{"compound": "AuAgIn(001) surface", "space_group": "P4/nmm", "system": "8.7 Å film", "method": "DFT-PBEsol", "E_surf [J m⁻²]": 1.07}
{"compound": "InAl3PAs3", "space_group": "Pm", "system": "neutral native P interstitial, 32-atom cell", "method": "DFT-HSE06", "calculated maximum gap around the Fermi energy [eV]": 0.486, "calculated energy separation between the highest filled and lowest empty states [eV]": 0.000}
{"compound": "Ta2V3Re6Si", "space_group": "Amm2", "method": "PET-MAD-S 1.6 (machine-learned potential)", "mean atomic volume [A^3/atom]": 14.6}
{"compound": "V2W2CN3", "space_group": "Fmm2", "system": "substitutional P on the N site (next to 4 V and 2 W), 1 in 9", "method": "DFT (LDA)", "DOS within ~0.4 eV of EF [states/eV per atom]": 0.289}
{"compound": "Cs4Au2AsP", "space_group": "Amm2", "method": "DFT-HSE06", "Voigt–Reuss–Hill shear modulus [GPa]": 5.10, "Hill Young's modulus EH [GPa]": 13.89, "enthalpy of mixing ΔH_mix from the Cmcm end members Cs2AuAs and Cs2AuP [meV per atom]": -0.212, "ν (Hill average)": 0.360, "longitudinal wave velocity of the polycrystalline aggregate [km/s]": 2.002, "aggregate shear-wave velocity VS [km/s]": 0.935}
{"compound": "HfSeHI", "space_group": "R3m", "method": "DFT (LDA)", "calculated band gap [eV]": 1.62}
{"compound": "double perovskite Ba2MgUO6", "system": "substitutional H on the O site, 1 in 18", "method": "DFT-HSE06", "remark": "doubtful: it includes the strain energy of another functional's geometry", "substitution energy [eV]": 3.97}
{"compound": "KNaMoO2F4", "space_group": "P4/nmm", "method": "PBEsol+DMFT", "largest screened d-shell local moment in the paramagnetic phase [μ_B]": 0.043, "highest instantaneous on-site magnetic moment of the d electrons [μ_B]": 1.449}
{"compound": "Cd3Hg2ZnSe6", "space_group": "Pm", "method": "DFT-r2SCAN", "unit-cell parameter a [angstrom]": 7.435, "b-axis length [angstrom]": 4.286, "unit-cell edge length c [angstrom]": 10.53}
{"compound": "AgSn2Sb", "space_group": "R-3m", "system": "substitutional Pb on the Sn site, 1 in 14", "method": "DFT-r2SCAN", "DOS within ~0.4 eV of EF [states/eV per atom]": 0.426}
{"compound": "TaPt2S2Se4", "space_group": "Cm", "system": "neutral S vacancy (next to 2 Pt and 1 Ta), 27-atom cell, from the pure elements", "method": "rVV10", "defect formation energy [eV]": 1.98}
{"compound": "MgRhZn", "system": "(001) film, about 14 Å thick (on the ordered crystal's own axes)", "method": "rev-vdW-DF2", "work function Φ [eV]": 3.94}
{"compound": "MgCuVO4", "space_group": "Cmcm", "system": "Cl substituting for O (4-fold site), 1 in 16", "method": "optB88-vdW", "remark": "doubtful", "calculated maximum gap around the Fermi energy [eV]": 0.792}
{"compound": "Y2SiS", "space_group": "I4_1/amd", "method": "DFT-PBEsol", "bulk elastic modulus [GPa]": 82}
{"compound": "4Hb-TaS2", "space_group": "P6_3/mmc", "system": "substitutional Rh on the Ta site (site 1 of 2), 1 in 12", "method": "r2SCAN+D3(BJ)", "DOS within ~0.4 eV of EF [states/eV per atom]": 0.476}
{"compound": "Ba3CaRu2O8Cl", "space_group": "C2/m", "system": "close pair", "method": "DFT-r2SCAN", "unit-cell parameter a [angstrom]": 10.36, "b-axis length [angstrom]": 5.937, "unit-cell edge length c [angstrom]": 14.75, "minimum distance between the two chlorine atoms [angstrom]": 3.001}